Simulation summary

With DFT-PBEsol, we obtain for GaAlO$_{3}$ (P2/m, no. 10) a formation enthalpy of -2.4 eV per atom. Calculations on N-Nb2O5 (C2/m) with DFT-PBEsol yield a formation enthalpy of -2.7 eV per atom. In the lab, Nb2O5 (high-temperature form, P2/m) shows a formation enthalpy of -454 kcal/mol (298 K). Calculations on La$_{4}$PtSeS$_{2}$ (Imma, no. 74) (Imma ordered phase, 62% dissimilar pairs) with MS0 (remark: doubtful: it includes the strain energy of another functional's geometry) yield a formation enthalpy of -1.9 eV per atom. With DFT-PBEsol, we obtain for Nb$_{4}$MoSi$_{3}$C$_{8}$ (P3m1, no. 156) a formation enthalpy of 0.2 eV per atom. Calculations on MnAuNiAl (Pmmm, no. 47) with DFT (LDA) (remark: not the ground state) yield a formation enthalpy of -0.2 eV per atom. Calculations on InGa$_{5}$P$_{2}$Sb$_{4}$ (P3m1, no. 156) with SOGGA yield a formation enthalpy of -0.1 eV per atom. With BEEF-vdW, we obtain for Ga$_{6}$TeSe$_{2}$S$_{3}$ (P3m1, no. 156) a formation enthalpy of -0.6 eV per atom. With PET-OMat-S (machine-learned potential), we obtain for Zr$_{4}$V$_{5}$ (I4/mmm, no. 139) a formation enthalpy of 0.2 eV per atom. Calculations on Fe$_{8}$Rh$_{3}$Pt$_{2}$Ni$_{3}$ (Amm2, no. 38) with DFT-PBEsol yield a formation enthalpy of 0.0 eV per atom. Calculations on V2Si2O7 (Fd-3m) with optB88-vdW (remark: doubtful: it includes the strain energy of another functional's geometry) yield a formation enthalpy of -2.7 eV per atom. With SOGGA, we obtain for Mg$_{2}$ZrNi$_{4}$Ge (P4/mmm, no. 123) a formation enthalpy of -0.3 eV per atom. With SOGGA, we obtain for CdHg3Zn4S8 (P3m1) a formation enthalpy of -0.5 eV per atom.